Calculated properties

## Ti2Te3 (C2/m, No. 12)
r²SCAN results
fractional change in magnetic moment per fractional change in volume: 0.71
bulk modulus of elasticity: 45.8 GPa

## PdNi3Ti2HfAs4 (Pm, No. 6)
r²SCAN results
atomic volume: 15 Å³ per atom

## CrZn2F6 (P21/c, No. 14)
r2SCAN+U results
dE_g/dP: -25.8 meV/GPa
calculated band-gap deformation potential dE_g/d ln V: 1.36 eV
calculated hydrostatic deformation potential of the lowest direct gap (dE/d ln V): 1.38 eV
fractional change in magnetic moment per fractional change in volume: 0.03
bulk modulus of elasticity: 52.7 GPa

## C5H6N10O (P-1)
r2SCAN+rVV10 results
mean atoms-in-molecules (AIM) basin volume for C: 5.8 Å³
mean atoms-in-molecules (AIM) basin volume for H: 3.2 Å³
mean atoms-in-molecules (AIM) basin volume for O: 12.1 Å³
mean atoms-in-molecules (AIM) basin volume for N: 13.7 Å³

## Cu2LaAs2O4Te2 (C2/m, No. 12)
r²SCAN results
lightness in the CIE L*a*b* color space: 63
CIELAB a* (+ red, − green): -2
CIELAB b* (+ yellow, − blue): 1
CIELAB chroma C*: 2

## RuKCl6 (R-3, No. 148)
r2SCAN+rVV10 results
density-of-states mass of conduction electrons: 8.0 m_0
Nc at room temperature: 5.6e+20 cm⁻³
energy separation to the next conduction band of the same spin: 0.00 eV
effective mass of holes: 4.5 m_0
hole DOS effective mass: 11 m_0
effective density of states for holes at room temperature: 9e+20 cm⁻³

## BiCa2H (P4/nmm, No. 129)
r2SCAN shifted to the HSE06 gap + spin-orbit coupling results
index of refraction at 589 nm for light polarized perpendicular to the c-axis: 3.91
refractive index nc at 589 nm: 3.87

## NiNd2O4 (I4/mmm, No. 139)
r2SCAN+U results
distance between the nearest nickel and oxygen atoms: 1.92 Å
distance between the nearest neodymium and oxygen atoms: 2.30 Å